Calculated properties

| Formula | Space group | Theory | Computed band gap Eg [eV] |
|---|---|---|---|
| Ta4SiCN2 | Pmm2, no. 25 | HSE | 0.0 |